Simulation summary

Q: What does r2SCAN+rVV10 give for a bilayer of WSiGeN4 (N-Si-N-W-N-Ge-N from the bottom) in AbBcBbA CbBaBbC stacking (stacking written from the bottom layer up, anion sites capitalized)?
A: The d_int (distance between the layers' facing atomic planes) is 3.035 Å, the rigid-layer shear mode frequency is 8.8 cm-1 and the interlayer breathing mode frequency in the rigid-layer approximation is 25.4 cm-1.

Task: estimate the r2SCAN+rVV10 result for a bilayer of α-In2Se3-type In2S3 (fourfold side down) on α-In2Se3-type In2S3 (fourfold side up) in AcBbA BcCaB stacking (at +4% biaxial strain, sites lettered from the bottom, anions in capitals) (remark: not checked against measurements).
Answer: d_int (distance between the layers' facing atomic planes) 2.931 Å, Δφ (electrostatic potential in vacuum, above minus below) 67.9 mV, rigid-layer shear mode frequency 17.4 cm-1, interlayer breathing mode frequency in the rigid-layer approximation 26.5 cm-1, V_top − V_bottom (mean electrostatic potential at each layer's atoms) 66.6 mV and 2D electron density lost by the bottom layer to the top layer -0.84 ×10¹² cm⁻²

Q: What does r2SCAN+rVV10 give for a parallel bilayer of GaS in AbbA BccB stacking (at -4% biaxial strain, sites lettered from the bottom, anions in capitals) (remark: not checked against measurements)?
A: The d_int (distance between the layers' facing atomic planes) is 3.239 Å, the Δφ (electrostatic potential in vacuum, above minus below) is -12.3 mV, the rigid-layer shear mode frequency is 14.7 cm-1, the interlayer breathing mode frequency in the rigid-layer approximation is 29.3 cm-1, the V_top − V_bottom (mean electrostatic potential at each layer's atoms) is -12.4 mV and the 2D electron density lost by the bottom layer to the top layer is 0.45 ×10¹² cm⁻².

Task: estimate the rev-vdW-DF2 result for a ZrSSe/PtSe₂ van der Waals bilayer in AbC AbC stacking, upper ZrSSe layer with Se facing PtSe₂, S facing vacuum and Zr in between (bottom-up stacking notation, uppercase anions, strained into a commensurate 1×1 cell) (remark: not checked against measurements; sensitive to the choice of valence shells).
Answer: d_int (distance between the layers' facing atomic planes) 2.858 Å

Q: What does r2SCAN+rVV10 give for an antiparallel bilayer of GaSe-type GaTe in AbbA BaaB stacking (sites lettered from the bottom, anions in capitals)?
A: The d_int (distance between the layers' facing atomic planes) is 3.570 Å, the rigid-layer shear mode frequency is 11.7 cm-1 and the interlayer breathing mode frequency in the rigid-layer approximation is 21.5 cm-1.

Q: What does r2SCAN+rVV10 give for a bilayer of PtSSe (Se-Pt-S from the bottom) on H-MoTe2 in AbA BcA stacking (bottom-up stacking notation, uppercase anions, strained into a commensurate 1×1 cell) (remark: not checked against measurements)?
A: The d_int (distance between the layers' facing atomic planes) is 3.320 Å, the Δφ (electrostatic potential in vacuum, above minus below) is -929.2 mV, the rigid-layer shear mode frequency is 15.6 cm-1, the interlayer breathing mode frequency in the rigid-layer approximation is 24.0 cm-1 and the 2D electron density lost by the bottom layer to the top layer is 6.29 ×10¹² cm⁻².

Task: estimate the rev-vdW-DF2 result for a bilayer of GaSe-type GaInS2 (S-Ga-In-S from the bottom) on PtSe2 in AbC AccA stacking (bottom-up stacking notation, uppercase anions, strained into a commensurate 1×1 cell) (remark: not checked against measurements; sensitive to the choice of valence shells).
Answer: d_int (distance between the layers' facing atomic planes) 2.990 Å

Q: What does optB86b-vdW give for a bilayer of H-MoSeTe (Se-Mo-Te from the bottom) in AbA BaB stacking (stacking written from the bottom layer up, anion sites capitalized) (remark: not checked against measurements; sensitive to the choice of valence shells)?
A: The d_int (distance between the layers' facing atomic planes) is 3.280 Å.

Task: estimate the optB86b-vdW result for bilayer Ga₂Te₃ in the α-In₂Se₃ structure with oppositely polarized layers (tetrahedral sides inward, AcBbA BcCaB stacking) (stacking written from the bottom layer up, anion sites capitalized) (remark: not checked against measurements; rough, as the gap is nearly or fully closed; a layer's own planes slip at some shifts, so it may keep its form only by symmetry; sensitive to the choice of valence shells).
Answer: d_int (distance between the layers' facing atomic planes) 3.392 Å